Relaxed structures from a DFT study of B on Si's site near the interface of SiO2 on Si0.75Ge0.25(001) strained to Si

They can include metastable forms and reference structures, such as a clean host or a free molecule. Learned potentials proposed many of the starting structures, and made any amorphous part.

A periodic cell (BGe20H6O69Si112, net moment 1 μB), relaxed in r2SCAN:
208
Lattice="10.8886 0 0 0 10.8886 0 0.5327 0.1803 30.2467" pbc="T T T"
O 8.327 2.704 0.249
O 2.817 8.189 0.156
Si 4.411 4.11 0.626
Si 1.658 7.093 0.588
Si 3.94 9.312 0.622
Si 1.292 1.261 0.689
Si 9.154 9.106 0.734
Si 7.25 1.56 0.755
Si 9.451 3.769 0.825
Si 7.462 7.373 0.751
Si 2.816 5.406 1.844
Si 5.587 8.195 1.937
Si 2.832 0.033 1.971
Si 8.329 5.518 1.963
Si 0.101 8.201 1.966
Si 5.686 2.767 2.054
Si 8.294 10.844 2.094
Si 0.049 2.584 2.166
Si 4.218 1.4 3.323
Si 1.501 4.057 3.307
Si 4.205 6.771 3.254
Si 1.473 9.55 3.342
Si 7.003 4.148 3.395
Si 9.704 6.803 3.373
Si 6.854 9.544 3.404
Si 9.612 1.273 3.518
Si 2.876 2.755 4.715
Ge 5.536 5.445 4.748
Si 2.873 8.166 4.66
Si 8.3 8.182 4.716
Si 8.311 2.753 4.787
Ge 0.144 5.402 4.757
Ge 0.125 10.815 4.847
Ge 5.512 10.907 4.791
Ge 1.534 6.827 6.132
Ge 6.942 6.839 6.15
Si 4.156 9.5 6.142
Ge 1.517 1.393 6.154
Ge 6.929 1.406 6.181
Si 4.19 4.077 6.158
Si 9.663 4.059 6.181
Si 9.61 9.474 6.197
Si 8.303 5.428 7.533
Si 11.005 8.147 7.546
Si 5.542 8.194 7.541
Si 2.845 10.871 7.544
Si 11.014 2.724 7.571
Si 5.548 2.755 7.564
Si 2.869 5.443 7.556
Si 8.292 10.883 7.562
Si 4.179 1.384 8.883
Si 9.633 1.373 8.928
Si 1.507 4.071 8.908
Si 6.944 4.088 8.911
Si 4.199 6.835 8.92
Si 9.644 6.79 8.896
Si 1.474 9.516 8.898
Si 6.909 9.537 8.91
Si 8.288 8.161 10.245
Si 2.877 2.739 10.296
Si 8.295 2.749 10.317
Ge 5.568 5.444 10.313
Ge 10.996 5.401 10.301
Si 2.845 8.204 10.3
Ge 5.518 10.913 10.298
Ge 10.993 10.863 10.317
Ge 1.524 1.377 11.704
Ge 6.879 1.43 11.724
Si 4.209 4.078 11.713
Si 9.643 4.065 11.737
Ge 1.501 6.8 11.693
Ge 6.962 6.838 11.724
Si 9.587 9.48 11.662
Si 4.15 9.578 11.711
Si 10.927 8.111 13.037
Si 5.542 8.245 13.038
Si 8.214 10.83 13.009
Si 11.034 2.715 13.095
Si 2.899 5.44 13.096
Si 8.318 5.436 13.139
Si 5.526 2.795 13.194
Si 2.845 10.914 13.182
Si 9.592 1.283 14.286
Si 1.535 4.082 14.441
Si 4.233 6.906 14.405
Si 1.397 9.442 14.354
Si 6.946 4.15 14.549
Si 9.63 6.815 14.525
Si 6.873 9.544 14.456
Si 4.172 1.447 14.601
Si 8.367 2.654 15.728
Si 10.868 10.736 15.66
Si 2.765 8.159 15.756
Si 8.277 8.252 15.83
Ge 11.077 5.441 15.855
Ge 5.741 5.781 15.886
Ge 5.575 10.933 15.942
Si 3.019 3.019 15.995
O 1.058 0.921 16.28
Si 10.062 3.642 16.995
Si 3.942 9.626 17.115
Si 7.314 1.164 17.193
Si 4.158 4.681 17.159
Si 1.713 6.644 17.238
Si 9.437 9.711 17.234
Si 0.789 2.022 17.446
O 2.301 2.635 17.472
Ge 6.959 7.204 17.518
O 2.958 5.661 17.72
O 8.366 10.899 17.697
H 3.018 10.563 17.813
O 6.805 2.075 18.443
H 9.643 3.987 18.363
O 5.019 4.051 18.387
O 0.937 7.333 18.433
O 9.956 8.891 18.504
Si 5.347 8.581 18.621
O 11.15 1.221 18.74
Si 6.351 3.483 19.115
O 7.577 4.548 19.127
O 9.648 6.504 19.08
B 10.584 7.676 19.137
Si 8.129 6.093 19.37
O 5.946 9.871 19.461
O 4.764 7.541 19.753
Si 10.912 1.175 20.34
O 10.93 8.005 20.504
O 5.888 3.154 20.612
O 9.327 1.169 20.732
O 0.717 2.511 20.906
O 0.651 10.667 20.859
O 4.663 0.821 20.989
O 7.809 6.36 20.96
Si 5.636 10.425 20.961
O 3.292 3.002 21.204
Si 4.747 2.374 21.444
Si 4.569 7.672 21.364
Si 10.859 9.292 21.431
O 7.021 10.914 21.608
O 1.578 4.918 21.66
O 3.057 7.227 21.714
Si 8.599 0.204 21.829
Si 1.808 3.302 21.785
O 4.904 9.214 21.766
O 9.298 9.645 21.775
O 5.565 6.704 22.183
Si 7.066 6.143 22.383
Si 2.338 6.039 22.544
O 0.719 9.043 22.85
O 7.024 4.584 22.856
O 5.234 2.55 22.981
O 8.791 0.874 23.288
O 1.602 2.751 23.291
O 3.505 5.221 23.329
O 7.752 6.99 23.588
O 1.377 6.66 23.683
Si 6.246 3.515 23.802
H 2.049 3.189 24.021
Si 0.681 8.057 24.108
O 7.261 2.561 24.623
O 10.07 7.73 24.563
Si 8.116 1.19 24.707
O 5.382 4.355 24.892
Si 3.957 5.106 24.862
Si 8.607 7.226 24.936
O 7.181 10.814 25.159
O 1.431 8.73 25.364
O 2.788 4.199 25.547
O 4.076 6.564 25.538
O 9.328 1.43 25.756
O 8.709 5.814 25.75
O 7.961 8.37 25.903
O 5.437 8.837 25.954
Si 6.887 9.558 26.145
H 2.874 10.653 26.141
O 0.76 2.708 26.379
Si 4.535 7.662 26.631
Si 2.152 9.464 26.602
Si 2.041 3.578 26.832
Si 10.16 2.243 26.862
O 9.355 3.612 27.223
Si 8.958 5.19 27.218
O 3.219 8.391 27.241
O 3.102 2.624 27.595
O 5.275 4.163 27.655
O 1.055 9.935 27.712
O 6.928 10.179 27.655
O 1.628 4.802 27.801
O 5.382 6.847 27.766
O 10.167 6.033 27.934
O 5.37 1.453 27.966
O 10.368 1.206 28.105
O 7.593 5.363 28.065
Si 4.563 2.825 28.246
Si 6.009 5.459 28.322
Si 6.153 0.237 28.708
Si 0.576 5.538 28.773
Si 11.039 10.765 28.761
O 9.928 9.764 29.411
O 1.372 6.741 29.51
O 5.098 10.206 29.535
H 7.71 7.318 29.565
O 7.215 0.938 29.703
O 4.431 3.112 29.842
O 10.929 4.459 29.849
O 5.757 5.377 29.935
H 2.354 2.425 29.99
O 1.024 0.32 30.051

A periodic cell (BGe20H6O69Si112, charge -1), relaxed in r2SCAN:
208
Lattice="10.8886 0 0 0 10.8886 0 0.5327 0.1803 30.2467" pbc="T T T"
O 8.316 2.713 0.25
O 2.809 8.196 0.156
Si 4.402 4.117 0.641
Si 1.651 7.1 0.601
Si 3.93 9.318 0.634
Si 1.286 1.273 0.703
Si 9.148 9.114 0.748
Si 7.24 1.568 0.767
Si 9.438 3.777 0.837
Si 7.455 7.385 0.762
Si 2.806 5.413 1.851
Si 5.577 8.203 1.946
Si 2.823 0.04 1.979
Si 8.32 5.527 1.971
Si 0.094 8.207 1.975
Si 5.678 2.774 2.063
Si 8.284 10.853 2.1
Si 10.923 2.591 2.175
Si 4.209 1.408 3.335
Si 1.49 4.064 3.318
Si 4.196 6.777 3.266
Si 6.995 4.157 3.407
Si 9.695 6.81 3.384
Si 1.465 9.558 3.355
Si 6.845 9.553 3.414
Si 9.601 1.279 3.531
Si 2.866 2.763 4.72
Si 2.863 8.174 4.665
Si 8.289 8.191 4.721
Si 8.303 2.76 4.793
Ge 0.133 5.41 4.765
Ge 5.526 5.451 4.755
Ge 5.502 10.914 4.799
Ge 0.115 10.823 4.854
Ge 1.526 6.836 6.142
Ge 1.509 1.401 6.165
Ge 6.921 1.415 6.191
Si 4.179 4.084 6.17
Si 9.653 4.065 6.192
Ge 6.935 6.847 6.159
Si 4.145 9.505 6.153
Si 9.599 9.48 6.207
Si 8.293 5.436 7.536
Si 5.533 8.201 7.544
Si 10.992 8.155 7.549
Si 2.834 10.879 7.546
Si 11.004 2.732 7.574
Si 5.536 2.763 7.566
Si 2.857 5.452 7.559
Si 8.282 10.891 7.565
Si 4.172 1.387 8.89
Si 9.627 1.377 8.937
Si 1.498 4.076 8.917
Si 6.936 4.093 8.918
Si 4.191 6.839 8.929
Si 9.637 6.794 8.904
Si 1.465 9.521 8.905
Si 6.902 9.542 8.917
Si 8.279 8.167 10.244
Si 2.868 2.745 10.293
Si 8.286 2.756 10.313
Ge 5.559 5.448 10.312
Ge 10.985 5.407 10.302
Si 2.837 8.21 10.299
Ge 5.508 10.918 10.295
Ge 10.984 10.867 10.318
Ge 1.521 1.38 11.71
Ge 6.876 1.43 11.725
Si 4.201 4.079 11.717
Si 9.635 4.065 11.742
Ge 1.496 6.804 11.698
Ge 6.955 6.841 11.727
Si 9.581 9.48 11.667
Si 4.146 9.58 11.716
Si 10.921 8.114 13.035
Si 5.535 8.249 13.031
Si 8.208 10.835 13.004
Si 11.024 2.718 13.087
Si 2.894 5.444 13.093
Si 8.309 5.439 13.133
Si 5.519 2.795 13.188
Si 2.839 10.917 13.179
Si 9.597 1.272 14.287
Si 1.534 4.078 14.439
Si 4.237 6.904 14.405
Si 1.397 9.438 14.358
Si 6.943 4.146 14.547
Si 9.624 6.814 14.524
Si 6.871 9.544 14.453
Si 4.173 1.444 14.604
Si 8.362 2.649 15.715
Si 2.764 8.153 15.748
Si 10.87 10.733 15.659
Ge 11.074 5.441 15.843
Si 8.276 8.256 15.824
Ge 5.737 5.772 15.882
Ge 5.575 10.931 15.938
Si 3.014 3.018 15.987
O 1.062 0.914 16.29
Si 10.057 3.639 16.981
Si 4.155 4.675 17.146
Si 3.939 9.622 17.111
Si 7.316 1.16 17.186
Si 1.711 6.638 17.229
Si 9.44 9.708 17.222
Si 0.785 2.027 17.438
O 2.296 2.64 17.471
Ge 6.955 7.205 17.508
O 2.957 5.656 17.718
O 8.371 10.899 17.699
H 3.018 10.559 17.813
H 9.634 3.987 18.348
O 6.808 2.072 18.443
O 5.012 4.044 18.384
O 0.935 7.324 18.431
O 9.953 8.886 18.5
Si 5.346 8.579 18.61
O 11.151 1.239 18.746
Si 6.347 3.481 19.105
O 7.571 4.547 19.134
O 9.645 6.501 19.088
B 10.581 7.674 19.127
Si 8.12 6.098 19.357
O 5.945 9.867 19.464
O 4.764 7.542 19.755
Si 10.903 1.182 20.338
O 10.931 8.007 20.501
O 5.882 3.152 20.606
O 9.317 1.172 20.733
O 0.701 2.513 20.928
O 0.641 10.674 20.861
O 4.654 0.821 20.991
O 7.801 6.366 20.955
Si 5.63 10.424 20.956
O 3.283 3.001 21.203
Si 4.74 2.376 21.435
Si 4.567 7.675 21.36
Si 10.851 9.294 21.423
O 7.011 10.917 21.613
O 1.572 4.921 21.666
O 3.054 7.23 21.716
Si 8.591 0.204 21.825
Si 1.802 3.304 21.79
O 4.898 9.217 21.77
O 9.289 9.645 21.77
O 5.559 6.71 22.19
Si 7.062 6.148 22.375
Si 2.333 6.045 22.545
O 0.707 9.05 22.847
O 7.018 4.589 22.854
O 5.224 2.557 22.976
O 8.787 0.869 23.288
O 1.606 2.759 23.301
O 3.496 5.225 23.335
O 7.749 6.99 23.587
O 1.371 6.668 23.682
Si 6.238 3.52 23.795
H 2.054 3.204 24.026
Si 0.673 8.065 24.105
O 7.254 2.563 24.614
O 10.063 7.737 24.565
Si 8.111 1.193 24.704
O 5.376 4.357 24.89
Si 3.953 5.111 24.866
Si 8.6 7.231 24.937
O 7.176 10.82 25.165
O 1.424 8.741 25.361
O 4.076 6.57 25.537
O 2.784 4.209 25.556
O 9.325 1.442 25.749
O 8.704 5.821 25.753
O 7.952 8.376 25.902
O 5.43 8.844 25.961
H 2.866 10.657 26.146
Si 6.88 9.566 26.152
O 0.754 2.717 26.383
Si 4.529 7.667 26.636
Si 2.142 9.468 26.605
Si 2.035 3.587 26.842
Si 10.154 2.249 26.864
O 9.346 3.618 27.221
Si 8.952 5.197 27.223
O 3.208 8.392 27.238
O 3.096 2.631 27.599
O 5.269 4.166 27.657
O 1.043 9.939 27.711
O 6.921 10.187 27.66
O 1.62 4.809 27.808
O 5.374 6.85 27.769
O 10.162 6.038 27.935
O 5.36 1.456 27.97
O 10.357 1.208 28.1
O 7.584 5.37 28.064
Si 4.557 2.83 28.255
Si 6.001 5.462 28.33
Si 6.144 0.242 28.72
Si 0.567 5.544 28.786
Si 11.033 10.772 28.767
O 9.926 9.773 29.42
O 1.363 6.748 29.517
O 5.09 10.209 29.539
H 7.703 7.331 29.574
O 7.206 0.949 29.708
O 4.428 3.12 29.847
O 10.914 4.462 29.851
O 5.749 5.38 29.939
O 1.028 0.338 30.042
H 2.349 2.443 30.01

A periodic cell (BGe20H6O69Si112, charge -1), relaxed in HSE06:
208
Lattice="10.8886 0 0 0 10.8886 0 0.5327 0.1803 30.2467" pbc="T T T"
O 2.824 8.186 0.18
O 8.321 2.712 0.276
Si 4.417 4.122 0.646
Si 1.666 7.091 0.618
Si 1.298 1.261 0.712
Si 3.942 9.309 0.654
Si 7.248 1.564 0.781
Si 7.473 7.381 0.789
Si 9.167 9.114 0.763
Si 9.445 3.772 0.858
Si 2.825 5.412 1.866
Si 2.824 0.024 1.994
Si 8.33 5.521 1.993
Si 0.106 8.197 1.987
Si 5.591 8.197 1.962
Si 5.683 2.769 2.069
Si 8.294 10.849 2.11
Si 0.048 2.582 2.182
Si 4.213 1.402 3.338
Si 1.504 4.056 3.321
Si 4.208 6.774 3.279
Si 7 4.148 3.415
Si 9.705 6.806 3.395
Si 1.473 9.545 3.368
Si 6.857 9.548 3.422
Si 9.61 1.274 3.538
Si 2.876 2.757 4.724
Si 2.874 8.167 4.674
Si 8.3 8.186 4.725
Si 8.311 2.755 4.796
Ge 0.146 5.401 4.768
Ge 5.534 5.444 4.763
Ge 5.509 10.91 4.801
Ge 0.121 10.816 4.86
Ge 1.535 6.828 6.146
Ge 1.517 1.396 6.167
Ge 6.928 1.409 6.193
Si 4.186 4.077 6.174
Si 9.661 4.058 6.193
Ge 6.944 6.842 6.162
Si 4.154 9.5 6.156
Si 9.605 9.474 6.212
Si 8.303 5.429 7.535
Si 10.999 8.148 7.548
Si 5.54 8.196 7.545
Si 2.842 10.872 7.546
Si 11.01 2.727 7.574
Si 5.543 2.758 7.566
Si 2.865 5.444 7.562
Si 8.289 10.884 7.565
Si 4.178 1.383 8.886
Si 9.632 1.373 8.932
Si 1.505 4.07 8.914
Si 6.945 4.086 8.912
Si 4.198 6.836 8.926
Si 9.644 6.789 8.9
Si 1.473 9.514 8.9
Si 6.909 9.536 8.914
Si 8.286 8.161 10.236
Si 2.874 2.739 10.285
Si 8.292 2.75 10.306
Ge 5.566 5.442 10.304
Ge 10.993 5.403 10.297
Si 2.842 8.206 10.292
Ge 5.515 10.914 10.29
Ge 10.991 10.861 10.309
Ge 1.528 1.373 11.7
Ge 6.882 1.426 11.721
Si 4.207 4.073 11.705
Si 9.639 4.06 11.732
Ge 1.503 6.8 11.694
Ge 6.961 6.837 11.719
Si 9.587 9.474 11.656
Si 4.148 9.577 11.706
Si 10.924 8.115 13.027
Si 5.535 8.245 13.017
Si 8.216 10.825 12.992
Si 11.028 2.713 13.07
Si 2.902 5.437 13.081
Si 8.314 5.433 13.119
Si 5.52 2.791 13.177
Si 2.845 10.91 13.169
Si 9.607 1.266 14.268
Si 1.403 9.436 14.35
Si 1.537 4.07 14.419
Si 4.24 6.9 14.391
Si 6.872 9.537 14.435
Si 6.945 4.142 14.528
Si 9.623 6.812 14.506
Si 4.172 1.44 14.59
Si 10.87 10.729 15.646
Si 8.365 2.642 15.683
Si 2.769 8.146 15.736
Ge 11.079 5.439 15.813
Si 8.267 8.245 15.806
Ge 5.742 5.771 15.866
Ge 5.578 10.924 15.918
Si 3.008 3.011 15.97
O 1.051 0.897 16.304
Si 10.055 3.639 16.944
Si 4.154 4.667 17.124
Si 3.947 9.614 17.096
Si 7.322 1.158 17.158
Si 1.712 6.629 17.21
Si 9.432 9.698 17.191
Si 0.778 2.031 17.429
O 2.288 2.639 17.448
Ge 6.955 7.197 17.503
O 2.957 5.648 17.691
O 8.372 10.895 17.665
H 3.026 10.552 17.792
H 9.614 4.002 18.3
O 6.817 2.079 18.407
O 5.02 4.04 18.354
O 0.926 7.308 18.405
O 9.954 8.869 18.455
Si 5.345 8.575 18.605
O 11.142 1.28 18.755
Si 6.348 3.476 19.082
O 7.57 4.542 19.128
O 9.643 6.503 19.086
B 10.579 7.673 19.099
Si 8.124 6.089 19.355
O 5.937 9.864 19.457
O 4.764 7.546 19.752
Si 10.904 1.198 20.344
O 10.937 8.027 20.463
O 5.871 3.137 20.576
O 9.322 1.185 20.749
O 0.641 10.685 20.845
O 0.703 2.519 20.948
Si 5.633 10.419 20.949
O 4.656 0.812 20.987
O 7.811 6.348 20.954
O 3.283 2.991 21.21
Si 4.742 2.367 21.422
Si 4.578 7.674 21.357
Si 10.854 9.302 21.396
O 7.017 10.91 21.595
O 1.584 4.918 21.685
O 3.071 7.222 21.717
O 9.295 9.648 21.745
Si 8.593 0.201 21.821
Si 1.809 3.302 21.804
O 4.905 9.215 21.766
O 5.579 6.719 22.183
Si 7.074 6.144 22.375
Si 2.343 6.049 22.553
O 0.706 9.05 22.82
O 7.012 4.589 22.856
O 5.238 2.549 22.955
O 8.777 0.841 23.293
O 1.619 2.755 23.312
O 3.5 5.234 23.349
O 7.769 6.976 23.588
O 1.379 6.686 23.677
Si 6.238 3.51 23.787
H 2.05 3.208 24.039
Si 0.677 8.083 24.089
O 7.256 2.556 24.598
O 10.071 7.753 24.557
Si 8.113 1.19 24.705
O 5.366 4.326 24.887
Si 3.958 5.103 24.875
Si 8.615 7.238 24.935
O 7.179 10.829 25.19
O 1.426 8.771 25.337
O 4.106 6.557 25.545
O 2.779 4.218 25.567
O 9.331 1.458 25.737
O 8.735 5.839 25.764
O 7.959 8.385 25.891
O 5.441 8.838 25.981
Si 6.887 9.567 26.166
H 2.879 10.66 26.156
O 0.764 2.713 26.397
Si 4.536 7.659 26.643
Si 2.144 9.47 26.596
Si 10.159 2.25 26.861
Si 2.042 3.587 26.852
O 9.358 3.622 27.218
Si 8.969 5.202 27.228
O 3.203 8.38 27.218
O 3.113 2.64 27.602
O 5.297 4.157 27.668
O 1.047 9.933 27.706
O 6.92 10.184 27.675
O 1.62 4.796 27.827
O 5.369 6.841 27.782
O 5.361 1.452 28
O 10.175 6.031 27.956
O 10.354 1.192 28.084
O 7.595 5.381 28.057
Si 4.568 2.833 28.267
Si 6.015 5.46 28.336
Si 6.151 0.239 28.74
Si 0.576 5.535 28.806
Si 11.042 10.769 28.762
O 9.948 9.771 29.437
O 1.381 6.729 29.54
H 7.725 7.319 29.603
O 5.107 10.205 29.568
O 7.214 0.946 29.722
O 4.425 3.139 29.852
O 10.917 4.464 29.875
O 5.771 5.375 29.944
O 1.041 0.354 30.023
H 2.395 2.432 30.044

A periodic cell (BGe20H6O69Si112, net moment 1 μB), relaxed in HSE06:
208
Lattice="10.8886 0 0 0 10.8886 0 0.5327 0.1803 30.2467" pbc="T T T"
O 2.824 8.188 0.184
O 8.323 2.714 0.28
Si 4.418 4.123 0.649
Si 1.667 7.094 0.617
Si 1.297 1.261 0.712
Si 3.942 9.312 0.653
Si 7.25 1.566 0.781
Si 7.473 7.381 0.787
Si 9.165 9.113 0.762
Si 9.448 3.773 0.857
Si 2.825 5.415 1.866
Si 2.825 0.026 1.993
Si 8.331 5.522 1.99
Si 0.105 8.199 1.985
Si 5.591 8.198 1.96
Si 5.685 2.77 2.07
Si 8.295 10.85 2.109
Si 0.05 2.584 2.182
Si 4.214 1.403 3.336
Si 1.506 4.058 3.319
Si 4.209 6.776 3.276
Si 7.003 4.15 3.413
Si 9.706 6.807 3.391
Si 1.473 9.547 3.365
Si 6.858 9.548 3.419
Si 9.612 1.274 3.536
Si 2.878 2.759 4.72
Si 2.875 8.169 4.669
Si 8.3 8.187 4.72
Si 8.313 2.756 4.792
Ge 0.146 5.402 4.764
Ge 5.535 5.445 4.758
Ge 5.51 10.91 4.796
Ge 0.122 10.816 4.856
Ge 1.536 6.829 6.139
Si 4.154 9.502 6.15
Ge 1.519 1.397 6.16
Ge 6.929 1.409 6.186
Si 4.188 4.078 6.17
Si 9.664 4.059 6.187
Ge 6.945 6.842 6.156
Si 9.606 9.474 6.206
Si 8.304 5.428 7.527
Si 11 8.148 7.54
Si 5.54 8.197 7.536
Si 2.844 10.874 7.539
Si 11.012 2.726 7.566
Si 5.545 2.757 7.559
Si 2.866 5.446 7.553
Si 8.289 10.885 7.557
Si 4.179 1.384 8.879
Si 9.634 1.372 8.921
Si 1.508 4.069 8.903
Si 6.949 4.085 8.904
Si 4.198 6.838 8.916
Si 9.645 6.788 8.891
Si 1.472 9.515 8.889
Si 6.909 9.536 8.904
Si 8.287 8.161 10.223
Si 2.876 2.741 10.276
Si 8.296 2.746 10.295
Ge 5.567 5.442 10.289
Ge 10.995 5.4 10.283
Si 2.84 8.207 10.278
Ge 5.516 10.913 10.279
Ge 10.991 10.862 10.298
Si 9.589 9.473 11.642
Ge 1.528 1.373 11.688
Ge 6.885 1.423 11.708
Si 4.211 4.076 11.692
Si 9.645 4.057 11.716
Ge 1.504 6.799 11.677
Ge 6.961 6.835 11.703
Si 4.144 9.578 11.691
Si 10.925 8.113 13.009
Si 5.531 8.243 12.995
Si 8.22 10.822 12.979
Si 11.035 2.714 13.06
Si 2.905 5.44 13.063
Si 8.317 5.428 13.095
Si 5.524 2.792 13.159
Si 2.843 10.914 13.156
Si 9.592 1.282 14.254
Si 1.408 9.426 14.332
Si 1.538 4.088 14.405
Si 4.23 6.91 14.38
Si 6.851 9.546 14.416
Si 6.959 4.135 14.509
Si 9.635 6.792 14.485
Si 4.185 1.44 14.57
Si 10.842 10.71 15.595
Si 8.367 2.646 15.688
Si 2.768 8.151 15.739
Si 8.205 8.178 15.75
Ge 11.081 5.435 15.818
Ge 5.777 5.794 15.823
Si 3.013 3.014 15.935
Ge 5.569 10.924 15.916
O 1.001 0.825 16.35
Si 10.067 3.629 16.945
Si 4.165 4.687 17.136
Si 3.937 9.626 17.098
Si 7.306 1.163 17.152
Si 1.71 6.635 17.209
Si 9.376 9.663 17.196
Si 0.783 2.013 17.434
O 2.301 2.615 17.403
Ge 6.954 7.202 17.571
O 8.354 10.879 17.642
O 2.966 5.655 17.683
H 3.018 10.567 17.79
H 9.628 3.991 18.302
O 5.045 4.054 18.338
O 6.817 2.077 18.407
O 0.933 7.306 18.411
O 9.943 8.844 18.426
Si 5.319 8.603 18.631
O 11.155 1.308 18.78
Si 6.356 3.471 19.095
O 7.58 4.537 19.13
O 9.653 6.491 19.085
B 10.588 7.659 19.11
Si 8.148 6.067 19.398
O 5.925 9.885 19.465
O 4.751 7.556 19.758
Si 10.907 1.211 20.371
O 10.928 8.041 20.454
O 5.861 3.141 20.576
O 9.321 1.189 20.755
O 0.641 10.688 20.85
O 4.65 0.82 20.999
O 0.698 2.53 20.98
O 7.837 6.331 20.98
Si 5.628 10.431 20.969
O 3.278 3.002 21.206
Si 4.732 2.375 21.437
Si 4.576 7.677 21.373
Si 10.852 9.307 21.407
O 7.018 10.919 21.598
O 1.583 4.926 21.708
O 3.072 7.222 21.729
O 9.29 9.65 21.74
Si 8.594 0.207 21.834
Si 1.813 3.311 21.83
O 4.906 9.218 21.773
O 5.593 6.72 22.17
Si 7.08 6.141 22.401
Si 2.348 6.053 22.578
O 0.705 9.042 22.82
O 7.011 4.585 22.866
O 5.233 2.558 22.963
O 8.784 0.84 23.303
O 1.645 2.752 23.332
O 3.512 5.239 23.361
O 7.768 6.981 23.604
O 1.387 6.694 23.699
Si 6.237 3.509 23.805
H 2.065 3.206 24.066
Si 0.679 8.09 24.105
O 7.255 2.548 24.603
O 10.071 7.761 24.562
Si 8.116 1.186 24.718
O 5.37 4.328 24.902
Si 3.96 5.103 24.892
Si 8.619 7.241 24.953
O 7.182 10.822 25.191
O 1.427 8.793 25.34
O 2.78 4.212 25.57
O 4.104 6.557 25.559
O 9.332 1.457 25.748
O 8.74 5.838 25.77
O 7.961 8.384 25.907
O 5.442 8.837 25.985
Si 6.886 9.566 26.174
H 2.885 10.673 26.17
O 0.762 2.714 26.403
Si 2.148 9.483 26.606
Si 4.534 7.663 26.654
Si 10.159 2.251 26.872
Si 2.039 3.587 26.859
O 9.355 3.623 27.227
Si 8.967 5.202 27.237
O 3.202 8.387 27.223
O 3.109 2.642 27.612
O 5.289 4.165 27.675
O 1.047 9.94 27.713
O 6.919 10.189 27.679
O 1.618 4.803 27.825
O 5.367 6.848 27.795
O 5.362 1.459 28.003
O 10.17 6.033 27.966
O 10.353 1.197 28.096
O 7.591 5.384 28.06
Si 4.566 2.837 28.273
Si 6.012 5.465 28.343
Si 6.15 0.244 28.742
Si 0.576 5.538 28.808
Si 11.039 10.771 28.769
O 9.944 9.77 29.438
O 1.381 6.732 29.542
H 7.724 7.318 29.602
O 5.105 10.211 29.57
O 7.213 0.948 29.727
O 4.425 3.139 29.859
O 10.924 4.465 29.879
O 1.033 0.349 30.037
H 2.392 2.429 30.041
O 5.773 5.378 29.953
